Computed values

| Compound | Symmetry | System | Theory | Remark | Relative energy E_rel (reference: P21/m ordering) [meV/atom] |
|---|---|---|---|---|---|
| orthorhombic Sc3AlN4 | #65 | - | PET-OMAD-S (machine-learned potential) | - | 16.89 |
| rhombohedral CdSnSTe | #160 | - | r2SCAN0 | doubtful: it includes the strain energy of another functional's geometry | -1.116 |
| triclinic SbAsTe3 | #1 | - | HSE | doubtful: it includes the strain energy of another functional's geometry | -12.04 |
| monoclinic TeAsI | #8 | Pm ordered phase, 50% dissimilar pairs | RPA@r2SCAN | - | 10.51 |
| SnPTe3 | Pm | Pm order with 67% unlike pairs | BEEF-vdW | doubtful: it includes the strain energy of another functional's geometry | 18.55 |
| monoclinic Mo2SSe3 | #8 | - | GFN1-xTB (tight binding) | doubtful: it relaxed to a cell whose proportions differ from the given one's by over 8% | 5.299 |